formula & case & method & remark & mean effective coordination number of Al & mean bond length of Al [Å] & mean Bader charge of Al [e] & mean change in the bond vectors far from the dopants [Å] \\
\hline
isolated GaN(0001) slab of 7 cation planes built from the P6_3mc wurtzite phase & 2×2 cell, 3 OH⁻ on the positive face and 3 H⁺ on the negative face, 1 Al substituting Ga per 35 Å² cell, dopants in the middle layers & r²SCAN+rVV10 & not checked against measurements & 4.0 & 1.897 & 2.42 & 0.00 \\